Calculated properties

| Crystal | Space group | Case | Theory | Remark | Result |
|---|---|---|---|---|---|
| RuSi | #221 | vacancy-mediated migration of rhenium, on Ru's site, paired with a vacancy of Ru | PBEsol on r2SCAN geometries | not checked against measurements; activation energies built on it missed their lab check | activation energy for migration in three dimensions 4.36 eV; E_saddle,max (solute hops) − E_min (solute–vacancy pair) 4.36 eV |
| GaN | - | zinc–cadmium complex (Zn_Ga–Cd_Ga), charge -1, spin 1/2, about C1 symmetry, nucleus: Ga with 4 N at 1.91 to 1.95 Å, 1.91 Å from the atom with the most spin | r2SCAN on HSE06 geometries | the isotropic part lacks core polarization; in a test radical the isotropic part was over 25% off the all-electron value | gallium-69 contact hyperfine constant -79.7 MHz; ⁶⁹Ga anisotropic hyperfine parameter b (A∥ = a + 2b) -1.71 MHz |
| bare TiN(100) | - | reaction SiCl3* → SiCl2* + Cl* (further dissociation; following Si2Cl6 → SiCl3* + SiCl3*; the grafted Si is bonded to no atom of the surface; SiCl3 = trichlorosilyl), 1.16 nm² cell | r2SCAN+rVV10 | its electronic state is in doubt | TS bond length of the Si–Cl bond that is cleaved 3.07 angstrom; lower bound on the imaginary vibrational wavenumber of the transition state 76 cm^-1 |
| ZrN | #225 | helium interstitial defect (He_i), under 1 bar of He, if no compound forms | r2SCAN | not checked against measurements | log10 of the helium solubility (atoms per host atom) at 100 °C -61.4; log10 of the helium solubility (atoms per host atom) at 400 °C -37.0; log10 of the helium solubility (atoms per host atom) at 800 °C -25.7 |
| bare (110)-oriented Mo | - | band of the symmetric Mo-C stretch of CH bonded to two C and two Mo (mixed with the Mo-C stretch of CH bonded to two C and Mo; skeletal bend at CH bonded to two C and two Mo; one mode per cell) at the reacting site after the step RuCp2 → Ru(C5H5)* + C5H5*, 1.1 nm² cell | r2SCAN+rVV10 | the product may have lower forms | avg. bond length (stretching bonds) 2.355 angstrom; Cartesian IFC between the bonded atoms in the bond direction 2.9 eV/Å²; contribution of the assigned motion to the band 34 % |
| NbC | #225 | in tension along [100], other stresses relaxed | RPBE | past the first instability in r2SCAN | true stress σ at a tensile strain of 7.5% 29.0 GPa; true stress σ at a tensile strain of 10% 33.3 GPa; true stress σ at a tensile strain of 12.5% 35.7 GPa; true stress σ at a tensile strain of 15% 36.5 GPa; true stress σ at a tensile strain of 17.5% 36.3 GPa; true stress σ at a tensile strain of 20% 35.4 GPa |
| O vacancy near the interface of amorphous HfO2 on single-layer WS2 | - | 6.1 Å into the amorphous HfO2 from interface 2, at a site bonded to 3 Hf | TASK | one site in one model; a nearby site is lower; a lower state of another sort isn't counted; not converged with the cell's size; a lower structure may be missing; the same calculation in HSE06 missed its lab check | defect effective U parameter centered on charge state +1 -0.63 eV |
| the gas-phase protolysis NiCl2 + CH3SH → Ni(CH3S)Cl + HCl | - | - | collision-limit rate theory on PBE0-D3(BJ)//ωB97X-D3(BJ) | the same calculation in ωB97M-V missed its lab check on rates; no saddle was found, and the real rate may be far lower | decadic logarithm of an upper limit on the reaction rate constant in cm³ per molecule per second at 100 °C in the high-pressure limit -12.8; decadic logarithm of an upper limit on the reaction rate constant in cm³ per molecule per second at 200 °C in the high-pressure limit -12.0; decadic logarithm of an upper limit on the reaction rate constant in cm³ per molecule per second at 300 °C in the high-pressure limit -11.4; decadic logarithm of an upper limit on the reaction rate constant in cm³ per molecule per second at 400 °C in the high-pressure limit -11.1 |
| vacancy-compensated Y-doped Pca2₁ ZrO2, Y on 12.5% of cation sites and vacancies on 3.12% of O sites | - | clamped to the polar phase's (001) plane at +2% biaxial strain, in its own lowest orientation, one quasi-random Zr28Y4O62 cell | r2SCAN | not checked against measurements; a more distorted form of the stress-free polar phase is lower | energy relative to the polar orthorhombic Pca2_1 film -16.1 meV per formula unit |
| cubic BN (F-43m) with Ge/(Ge+N) = 3.12% (2.7×10²¹ cm⁻³) | - | periodic array of neutral dopants, at the undoped r2SCAN lattice, site symmetry 3m, no spin-orbit coupling | r2SCAN | not checked against measurements; another form is close in energy, and other methods may prefer it; other states lie between the host-like edges | theoretical ΔE_g on doping (host-like band edges) 0.432 eV |
| the gas-phase dissociative electron attachment e⁻ + BCl(NMe2)2 → BCl(NMe2) + NMe2⁻ | - | - | CCSD(T)//ωB97X-D3(BJ) | not checked against measurements | 0 K thermochemical limit for the reaction 4.27 eV |
| isolated Fe atom adsorbed at the B-type ledge of Ir(111) (triangular microfacet geometry) | - | - | transition-state theory on RPBE with r2SCAN+rVV10's prefactor | the same calculation in r2SCAN+rVV10 missed its lab check on barriers | rate constant k(25 °C) per path for terrace hops 2.6e+08 s⁻¹; rate constant k(100 °C) per path for terrace hops 1.7e+09 s⁻¹; rate constant k(250 °C) per path for terrace hops 1.4e+10 s⁻¹; rate constant k(400 °C) per path for terrace hops 4.7e+10 s⁻¹ |
| amorphous In-Ga oxide (In:Ga = 1:5) | - | Ga atom (bonded to 4 O; 3.38 Å from the defect) at an O vacancy (charge +2; the missing O was bonded to 3 Ga; nearest metals Ga at 1.4 Å, Ga at 2.2 Å, Ga at 2.4 Å, Ga at 3.4 Å and Ga at 3.5 Å) | r2SCAN | such values missed their lab check; a learned potential made the glass; the structure isn't a minimum in HSE06; includes a lasting rearrangement of the glass | C_Q (e²qQ/h) of ⁷¹Ga 15.1 MHz; quadrupole asymmetry parameter η 0.35 |
| gas-phase insertion reaction of SiF2 with ReCl5 giving Re(SiClF2)Cl4 | - | - | r2SCAN-D4//ωB97X-D3(BJ) | the same calculation in ωB97M-V missed its lab check on transition metals' reaction enthalpies; strong spin-orbit coupling is left out | reaction enthalpy ΔH_r (298 K) -215.1 kJ mol⁻¹ |
| gaseous Mg(NHMe)(NEtMe) | - | name: (ethylmethylamido)(methylamido)magnesium | binary-encounter-Bethe (BEB) theory on Hartree-Fock orbitals with an ωB97M-V threshold | not checked against measurements | total electron ionization cross section at 8 eV 0.148 Å²; total electron ionization cross section at 10 eV 0.835 Å²; total electron ionization cross section at 12 eV 1.64 Å²; total electron ionization cross section at 15 eV 3.37 Å²; total electron ionization cross section at 20 eV 7.40 Å²; total electron ionization cross section at 30 eV 13.2 Å² |
| cleavage of the Si–N bond in the cluster model Si(OSiH3)(NH2)2–NHSiH3 of silicon oxynitride by OH⁻ and N(CH3)4⁺ in water | - | 3 further explicit waters, etchant at 1 mol/L, its parts already together, an alternative to the lowest path found, associative path | LC-ωPBE-D3(BJ)/SMD//B3LYP-D4 | this method missed its lab check; ωB97M-V's Si-N barriers are far below those from measured etch rates | Gibbs energy of activation at 25 °C taken as the largest increase from the reactants or any preceding minimum 58.5 kJ mol⁻¹ |
| gaseous SeH(NHtBu) | - | name: (tert-butylamido)hydridoselenium | B2GP-PLYP-D3(BJ)//ωB97X-D3(BJ) | not checked against measurements; the ion is at best metastable | adiabatic ionization energy 7.65 eV |
| a-InGaZnO4 surface at a coverage of 6.9 OH/nm² | - | band of the scissor of SiH2 bonded to two O (one mode per cell) at the reacting site after the step O-SiH2(NHtBu)* + H2O → O-SiH2(OH)* + tBuNH2 (earlier: SiH2(NHtBu)2 binds at O-H and loses NHtBu as tBuNH2), 1.2 nm² cell | PBEsol | such values missed their lab check in r2SCAN+rVV10; one small patch, and a learned potential made the glass; the product may have lower forms | ω_harm 917 cm^-1 |
| SiC | #216 | in compression along [111], other stresses relaxed | HSE06 on r2SCAN geometries | not checked against measurements | compressive strength of the perfect crystal (estimated at the strain of the r²SCAN stress peak) 139.9 GPa |
| cubic Y2O3 | Ia-3 | Al on Y's site next to Zr on Y's site, charge +1, on the Y site with 6 O at 2.28 Å and the Y site with 6 O at 2.25 to 2.33 Å, atom: Zr with 6 O at 2.02 to 2.21 Å, part of the defect | PBEsol ΔSCF on r2SCAN geometries | such values missed their lab check, which had only other elements | Zr 3d core-level shift with respect to Zr_Y in the +1 charge state -0.42 eV |
| SrTiO3 in the amorphous state | - | reaction Sr-O + NH3 → Sr-NH2 + H-O of one molecule with one Sr-O bond, at one 2.79 Å bond picked as typical, with the attacked Sr bonded to 8 O, and the leaving O to 3 Ti and 2 Sr at angles of 75°, 83°, 88° and 161° to the bond | r2SCAN+rVV10 | this method missed its lab check on reaction energies; a learned potential made the glass; other bonds change too; the search is unsure in glasses with a metal; the attacked bond doesn't fully break | ΔG_rxn (25 °C, each gas at 1 bar) 1.80 eV; ΔG_rxn (400 °C, each gas at 1 bar) 2.46 eV; ΔG_rxn (900 °C, each gas at 1 bar) 3.30 eV |
| hydroxylated α-Al2O3(0001) with 5.1 terminal and 5.1 bridging OH per nm² | - | reaction O-H* + InMe3 → O-InMe2* + CH4 (first ligand exchange), 1.37 nm² cell | r2SCAN+rVV10 | not checked against measurements | reactant adsorption energy (negative if bound) -0.93 eV; energy of reaction ΔE_r (reactants and products both separated) -2.50 eV; energy change on going from infinitely separated reactants to surface-bound products, before any desorb -2.06 eV |
| 4-layer stack of WSi2N4 in AbBcBbA BcCaCcB CaAbAaC BcCaCcB stacking | - | sites lettered from the bottom, anions in capitals | rev-vdW-DF2 | not checked against measurements | mean electrostatic potential at the atomic positions in layer 2 referenced to that in layer 1 (bottom layer counted first) 140.5 mV; mean electrostatic potential at the atomic positions in layer 3 referenced to that in layer 2 (bottom layer counted first) 136.3 mV; mean electrostatic potential at the atomic positions in layer 4 referenced to that in layer 3 (bottom layer counted first) -137.2 mV |
| V_Si near the Al2O3/Si(001) interface | - | 0.2 Å into the Si from interface 1, the upper (001) face of Si against Al2O3, at a site bonded to 2 O + 2 Si | HSE06 | one site in one model; shallow levels aren't counted; includes a wider rearrangement of the stack; its rebonding leaves an atom further out short of a bond | stable charge state throughout the Si band gap 0.00 e |